Simulation summary

tetragonal intermetallic BaPtPdIn2 in P4/nmm, neutral V_Pd, 30-atom cell | HSE06 | mean density of states in a window of roughly ±0.4 eV centred on EF: 0.479 states/eV per atom
tetragonal intermetallic Ir4Co (1 1 0) in I4/m, 12.6 Å film | PBEsol | work function φ: 5.2 eV
tetragonal SrYSe2F (1 0 0) in P4/nmm, 4.1 Å film | HISS | calculated direct gap Eg,dir: 3.161 eV
orthorhombic intermetallic Sc3Cu2Ga9 in Immm, Y_Sc (next to 12 Ga), 16.7% Y | PBEsol | mean density of states in a window of roughly ±0.4 eV centred on EF: 0.338 states/eV per atom
tetragonal calcium scandium rhodium phosphide (Ca2ScRh7P3) in I-4m2, La_Ca, 1 in 4 | r2SCAN+SOC | mean density of states in a window of roughly ±0.4 eV centred on EF: 0.582 states/eV per atom
rhombohedral scandium cadmium indium oxide (ScCd3InO6) in R3m, Zn_Cd (site 2 of 3), 1 in 12 | vdW-DF-C09 (remark: doubtful: it includes the strain energy of another functional's geometry) | substitutional energy: -0.9 eV
tetragonal intermetallic YPt6Ga in P4/mmm, Cu_Pt (next to 2 Ga, 8 Pt and 2 Y), 1 in 24 | r2SCAN | mean density of states in a window of roughly ±0.4 eV centred on EF: 0.518 states/eV per atom
monoclinic tantalum niobium molybdenum sulfide (Ta3NbMoS10) in Cm, Cl_S (site 7 of 10), 1 in 30 | r2SCAN+D3(BJ) | a: 5.701 Å | b: 3.292 Å | cell length c: 30.49 Å | mean dopant–neighbour distance over the 3 closest atoms: 2.540 Å | change in average atomic volume: -0.061 %
monoclinic Sc5SiSe3S in Cm | PET-MAD-S 1.6 (machine-learned potential) | heat of formation: -1.7 eV per atom
orthorhombic MgBe3C4N8 in I222 | r2SCAN (remark: doubtful) | directionally averaged hole effective mass (harmonic mean): 0.959 m₀
monoclinic intermetallic Sr4Mg4Ga3Sn in Pm | HSE06 (remark: doubtful: it includes the strain energy of another functional's geometry) | heat of formation: -0.4 eV per atom
kesterite copper zinc tin selenide in I-4, B_Sn, 1 in 4 | SOGGA | substitutional energy: 1.2 eV
SrCaAuAg in F-43m, (110) surface, 7.9 Å film | PBEsol | work function φ: 2.8 eV
tetragonal scandium platinum arsenide (Sc2Pt8As) in P4/mmm | PBEsol | mean density of states in a window of roughly ±0.4 eV centred on EF: 0.411 states/eV per atom
monoclinic magnesium mercury telluride (MgHg4Te5) in Cm, Bi_Te (site 5 of 5), 1 in 15 | HSE06 | calculated largest Eg near the Fermi energy: 0.314 eV | calculated highest occupied to lowest unoccupied eigenvalue gap: 0.000 eV
hexagonal Ni3GeTe2 in P63/mmc | rMS-RPBEl | mean density of states in a window of roughly ±0.4 eV centred on EF: 0.534 states/eV per atom
CaPS3 in P21/c, O substituting for S (site 3 of 3), 1 in 24 | HSE06 | calculated largest Eg near the Fermi energy: 4.297 eV | calculated highest occupied to lowest unoccupied eigenvalue gap: 4.297 eV
V2Pt3Zn in P4/mmm | BEEF-vdW (remark: doubtful: it includes the strain energy of another functional's geometry) | heat of formation: -0.5 eV per atom
tetragonal scandium nickel arsenide (ScNi4As2) in P42/mnm, (0 0 1) face, 9.3 Å film | HISS | work function φ: 4.7 eV
Ba2CuGe3 in Fmmm | r2SCAN | mean density of states in a window of roughly ±0.4 eV centred on EF: 0.300 states/eV per atom
rhombohedral intermetallic Ti2Ta2Ru3Cu in R3m, Ni_Cu, 1 in 4 | r2SCAN | a: 4.382 Å | cell length c: 21.62 Å | mean dopant–neighbour distance over the 8 closest atoms: 2.672 Å | change in average atomic volume: -0.198 %
monoclinic platinum nickel silver oxide (PtNi2Ag3O6) in C2/m, neutral V_Ag (site 1 of 2), 36-atom cell, from the pure elements | r2SCAN+rVV10 (remark: doubtful: it includes the strain energy of another functional's geometry) | formation energy E_f: 0.9 eV
Ti3C2Si in P63/mmc, Zn substituting for Ti (6-fold site), 1 in 24 | r2SCAN | mean density of states in a window of roughly ±0.4 eV centred on EF: 0.283 states/eV per atom
M-gadolinium orthotantalate | TASK | largest atomic spin magnetic moment: 6.750 Bohr magnetons
MgPtAl5 in P4/mmm, Ga substituting for Al (11-fold site), 1 in 20 | BEEF-vdW (remark: doubtful: it includes the strain energy of another functional's geometry) | substitutional energy: 0.2 eV
tetragonal intermetallic YCu4Al2 (1 0 1) in I4/mmm, 4.0 Å film | HSE06 (remark: doubtful: it includes the strain energy of another functional's geometry) | γ_surf: 1.5 J/m^2
monoclinic gallium aluminum phosphide (Ga5Al3P8) in Pm, neutral V_P (site 3 of 8), 32-atom cell | HSE06 (remark: doubtful: a missing or small moment may come from starting with too little spin, or none) | calculated highest occupied to lowest unoccupied eigenvalue gap: 0.000 eV | total magnetic moment per cell: 0.000 Bohr magnetons | largest atomic spin magnetic moment: 0.000 Bohr magnetons
orthorhombic intermetallic Mo2RhNi in Pmmm | LDA | mean density of states in a window of roughly ±0.2 eV centred on EF: 0.797 states/eV per atom | average band velocity magnitude at EF: 3.519 10⁵ m/s
double perovskite Sr2AlTaO6 in Fm-3m | evGW0@r2SCAN | calculated largest Eg near the Fermi energy: 5.840 eV | calculated highest occupied to lowest unoccupied eigenvalue gap: 5.840 eV
Cs2Cu3HfF12 in R-3m, neutral F interstitial, 36-atom cell, from the pure elements | PBEsol (remark: not the ground state; doubtful) | formation energy E_f: -1.3 eV
IrRh2CoO8 in Cmmm, neutral Rh vacancy, 24-atom cell | PBEsol+DMFT | long-time d-shell moment in the paramagnet (maximum over sites): 0.797 Bohr magnetons | largest unscreened (instantaneous) d-shell local moment: 1.661 Bohr magnetons
anatase (titanium(IV) oxide), Ru_Ti, 1 in 10 | HSE06 | substitutional energy: 7.3 eV